Calculated properties

## 0.5 ML O(3-fold hollow)/Mo(110)-(2×1), surface Mo atom (bonded to 2 O and 10 Mo, and to Mo of the adsorbate; 1.2 Å below the adsorbate-free surface's top heavy atom) beside the adsorbed product of the step MoO2Cl2 → MoO2Cl* + Cl*, θ = 0.89 nm⁻²
r²SCAN+rVV10 results
remark: the product may have lower forms
smallest bond length d(Mo–O): 2.05 Å
longest Mo–O bond: 2.09 Å
shortest Mo–Mo bond length: 2.65 Å
longest Mo-Mo bond distance: 3.23 Å
molybdenum–molybdenum bond length to the adsorbed species: 2.57 Å

## parallel bilayer of GaSe-type InS on SnSe2 midway between AbC AbbA and AbC BccB stacking, stacking notation starts at the bottom, capitals mark anions, common in-plane lattice imposed on the layers
optB86b-vdW results
remark: not checked against measurements
ΔV (top vacuum − bottom vacuum): 10.3 mV